Compound & Symmetry & Case & Functional & Bulk modulus B$_0$ [GPa] & lab value \\
\hline
ordered AlSe$_{0.2}$S$_{0.8}$ & Immm & using the Sc$_5$SeS$_4$ cell parameters & GGA-PBEsol & 72 & - \\
Sc$_6$Zn$_6$SnGe$_2$ & C2/m & - & SevenNet-l3i5 (machine-learned potential) & 88 & - \\
Ti$_2$Nb$_2$WRu$_3$ & P4mm & - & GGA-PBEsol & 237 & - \\
MnCo2Ni8 & C2/m & - & MACE-MPA-0 (machine-learned potential) & 193 & - \\
AuLi$_2$ & Immm & - & PET-OMat-S (machine-learned potential) & 44 & - \\
CdSe (cadmium(II) selenide) & P6$_3$/mmc & - & r2SCAN+rVV10 & 56 & CdSe (P63mc): bulk modulus 55 GPa \\
PbFCl-type yttrium sulfofluoride & - & - & AM05 & 115 & - \\
InSH & P-6m2 & using the ScSH cell parameters & r²SCAN & 170 & - \\